DFT results

| Formula | Symmetry | System | Method | Remark | Result |
|---|---|---|---|---|---|
| reaction Ru(C6H6)* → Ru(cyclo[CCHCHCHCHCH])* + H* on Ru/Si-terminated CsCl-type RuSi(110) | - | - | harmonic transition-state theory on r2SCAN+rVV10//rev-vdW-DF2 | the same calculation in rev-vdW-DF2 missed its lab check on barriers | log10 k_f(200 °C) in s⁻¹ -6.1; log10 k_f(300 °C) in s⁻¹ -2.9; log10 k_f(400 °C) in s⁻¹ -0.6; log10(k_rev/s⁻¹) at 300 °C, per site at unit coverages 8.6 |
| aluminium iodide | P2_1/c | - | RPBE//rev-vdW-DF2 | not checked against measurements | harmonic-phonon reaction enthalpy for formation from solid Al and I2 gas (298 K, 1 bar) -0.672 eV/atom |
| amorphous InGaZnO4 (cooled at 270 K/ps) | - | Ga atom (bonded to 5 O; 3.23 Å from the defect) at interstitial H (charge -1; as H on metal; nearest metals Ga at 1.7 Å, Ga at 1.8 Å, Ga at 2.5 Å, In at 2.8 Å and Ga at 3.2 Å) | r2SCAN | such values missed their lab check; a learned potential made the glass; usually not the lowest form at this charge; includes a lasting rearrangement of the glass; the sign means little, as η is near 1 | ⁷¹Ga NMR quadrupolar coupling parameter C_Q -21.9 MHz; electric field gradient asymmetry parameter 0.96 |
| zinc-blende indium(III) arsenide | - | substitutional Y on the In site, charge state 0, 1×10²⁰ defects per cm³ | r2SCAN + T-matrix and Boltzmann transport | this method missed its lab check; the host's gap nearly or wholly closes in this functional | lattice thermal conductivity at 300 K with defect scattering from the mass difference only 23.2 W/mK; κ_lat at 300 K with the defect modeled as a pure force-constant perturbation 13.6 W/mK |
| non-crystalline In–Ga–Zn oxide with [In]:[Ga]:[Zn] = 1:3:6 | - | O atom (bonded to 1 Ga and 3 Zn; 2.76 Å from the defect) at an O vacancy (charge 0; the missing O was bonded to 2 Ga and 1 Zn; nearest metals Ga at 1.3 Å, Ga at 1.7 Å, Zn at 2.3 Å, Ga at 3.1 Å and Zn at 3.1 Å) | LAK on r2SCAN geometries | such values missed their lab check; a learned potential made the glass | NQCC C_Q for ¹⁷O 1.99 MHz |
| 4H-SiC | P63mc | O on C's site next to a vacancy of Si, 4H polytype, charge -1, spin 1/2, on the hexagonal site of C and the quasi-cubic site of Si, about C1 symmetry, nucleus: Si with 4 C at 1.83 to 1.91 Å, 1.83 Å from the atom with the most spin | HSE06 | the isotropic part lacks core polarization | isotropic ²⁹Si hyperfine parameter A_iso 32.0 MHz; ²⁹Si anisotropic hyperfine parameter b (with A∥ = a + 2b) 0.62 MHz |
| HfO2:(Y,F) in the polar Pca2₁ phase, 3.12% cation-site Y and 1.56% anion-site F | - | fully relaxed Hf31YO63F supercell, one special quasi-random structure | LDA | not checked against measurements | cell length a 5.190 Å; lattice parameter b 4.987 Å; c-axis lattice parameter 5.010 Å |
| gaseous OsC4O4 in the saturated vapor over solid Os3(CO)12 | - | crystalline molecular solid, P21/c symmetry, primitive-cell Z = 4 | rev-vdW-DF2 | this method missed its lab check on differences between like compounds; melting and decomposition are ignored; this method overstates metal-organics' vapor pressures, on average over tenfold; this functional's sublimation energies depend on the pseudopotentials | gas-phase mole fraction at the 1 Torr saturation temperature 1.6e-13 |
| one Hf atom on unsupported monolayer h-BN with one missing B atom | - | - | RPBE on r2SCAN+rVV10 geometries | the same calculation in r2SCAN+rVV10 missed its lab check | depth of the deepest binding site below the free-atom energy (positive if bound) 11.73 eV; saddle-point energy for permeation relative to the free atom -9.67 eV; energy at the most stable site relative to an adatom on the pristine sheet -11.61 eV; energy at the through-sheet saddle point with respect to an adatom on the defect-free sheet -9.55 eV |
| monoclinic zirconium dioxide | - | substitutional Cl on the O site, charge +1, on the O site with 3 Zr at 2.05 to 2.16 Å, atom: Zr with 6 O at 2.04 to 2.25 Å and 1 Cl at 2.63 Å, 2.6 Å from the defect | r2SCAN | - | ground-state partial charge on zirconium from Bader analysis 2.63 e; change in Zr Bader charge relative to the perfect crystal -0.03 e |
| polar o-Hf0.5Zr0.5O2 with 6.25% of the cations replaced by Sc and 1.56% of the O sites left vacant as compensation | - | (001)-oriented film at +1% epitaxial strain, biaxial, one Hf15Zr15Sc2O63 special quasirandom structure, uniform switching through the Pbcm phase, oxygen ions passing through the cation planes | r2SCAN | the same calculation in r2SCAN+rVV10 missed its lab check; real films switch at far lower fields | intrinsic coercive field from the maximum slope of the switching path, forward 17.5 MV/cm; intrinsic coercive field from the maximum slope of the switching path, backward 17.2 MV/cm |
| (2×1) Si(100) with H on every dimer atom, one each | - | etch step (*Si)2(*SiH)SiH + HF(g) → (*Si)2SiHF + *SiH2 (HF breaking the Si-Si dimer bond), 1.18 nm² slab cell | transition-state theory on RPBE//r2SCAN+rVV10 | r2SCAN+rVV10 missed its lab check on barriers | log10(rate/s⁻¹) per free site, from the gas at 1 Torr and 25 °C -22.0; log10(rate/s⁻¹) per free site, from the gas at 1 Torr and 250 °C -11.1; log10(rate/s⁻¹) per free site, from the gas at 1 Torr and 600 °C -5.2 |
| reactant complex of the gas-phase abstraction Ru(C2H5)Cp(CO)2 + CH3 → Ru(CH3CH)Cp(CO)2 + CH4 | - | total electron spin 1/2 | PBE0-D3(BJ)//ωB97X-D3(BJ) | not checked against measurements | relative enthalpy at 298 K (vs. separated reactants) -3.2 kJ/mol |
| gas-phase reaction TiCpH(OMe)2 → TiCp(OMe) + MeOH | - | - | transition-state theory on ωB97M-V//PBE0-D3(BJ) | not checked against measurements; spin-contaminated; the products need a change of spin | base-10 logarithm of the high-pressure limiting rate constant (in s⁻¹) at 200 °C -10.0; base-10 logarithm of the high-pressure limiting rate constant (in s⁻¹) at 300 °C -5.8; base-10 logarithm of the high-pressure limiting rate constant (in s⁻¹) at 400 °C -2.8 |
| an O vacancy with added S near the interface of amorphous HfO2 on amorphous InGaZnO4 | - | 0.8 Å into the amorphous InGaZnO4 from interface 1 | HSE06 | one site in one model; one charge is only metastable; the glass itself may hold the carrier; includes a wider rearrangement of the stack; this method missed its lab check | +2/+1 trap level above the valence band edge of amorphous InGaZnO4 3.41 eV |
| bond scission of adsorbed CH2NH2 that gives CH2NH* and H* on cobalt (0001) | - | - | optB88-vdW//rev-vdW-DF2 | not checked against measurements | reaction energy with each species adsorbed separately -0.20 eV |
| non-crystalline In–Ga–Zn oxide with [In]:[Ga]:[Zn] = 2:2:1 | - | O atom (bonded to 2 Ga and 1 Zn at 1.82 to 2.04 Å), pristine structure from quench run 4 | r2SCAN with semicore states | such values missed their lab check; a learned potential made the glass | NQCC C_Q for ¹⁷O 6.13 MHz |
| non-crystalline In-Zn oxide of metal composition In:Zn = 1:5 | - | O atom (bonded to 4 Zn; 3.78 Å from the defect) at an O vacancy holding two H (charge +2; as one H on metal and a hydroxyl; the missing O was bonded to 3 In; nearest metals In at 2.1 Å, In at 2.2 Å, In at 2.9 Å, Zn at 3.5 Å and In at 3.6 Å) | r2SCAN | such values missed their lab check; a learned potential made the glass | NQCC C_Q for ¹⁷O 1.72 MHz; electric field gradient asymmetry parameter 0.64 |
| fourth transition state in the aqueous cleavage of the Si-O bond of SiF3-OAs(OH)2 (a cluster model of arsenic-doped oxide) by water (helped by H3PO4) | - | 3 further explicit waters, etchant at 1 mol/L, associative path; at this point: Si-O breaks | ωB97M-V/SMD//B3LYP-D4 | - | WBI(Si–O_leaving) 0.17; IAO partial charge of the central Si 2.07 e; leaving-oxygen IAO charge -0.80 e |
| gas-phase dissociative ionization e⁻ + SiCl2(py) → SiCl2 + pyridine⁺ + 2 e⁻ | - | py: pyridine | r2SCAN-D4//ωB97X-D3(BJ) | not checked against measurements | reaction threshold energy from thermochemistry at 0 K 9.89 eV |
| t-phase ZrO2 (P42/nmc) with 6.25% Al (cation-site basis) and 1.56% compensating O vacancies (O-site basis) | - | in-plane cell vectors of the polar phase's (111) plane scaled by -3% biaxial strain, own orientation of lowest energy, one special quasi-random Zr30Al2O63 cell | HSE06 on r2SCAN+rVV10 geometries | the same calculation in r2SCAN+rVV10 missed its lab check | energy relative to the antipolar Pbca film -49.9 meV per formula unit |
| gas-phase reaction PbF → Pb + F | - | - | CCSD(T)//PBE0-D3(BJ) | spin-orbit coupling is treated only roughly | BDE_298 383.7 kJ/mol |
| the gas-phase dissociative ionization e⁻ + ZnMe(NHtBu) → Zn(NHtBu)⁺ + CH3 + 2 e⁻ | - | - | ωB97M-V//ωB97X-D3(BJ) | not checked against measurements | reaction threshold energy from thermochemistry at 0 K 10.68 eV |
| Si32C16O48H32 supercell representing OSG (SiCOH) with one CH2 bridge per three oxygen bridges | - | reaction Si-O + NH3 → Si-NH2 + H-O of one molecule with one Si-O bond, for cleavage of one 1.62 Å bond selected for a low transition-state energy, where the attacked Si has 4 O neighbors and the departing O has 2 Si neighbors, with an Si–O–Si angle of 162° | rev-vdW-DF2 on r2SCAN+rVV10 geometries | not checked against measurements; the glass is a bond-switching model | E(pre-reaction complex) − E(empty glass) − E(free molecule) -0.27 eV |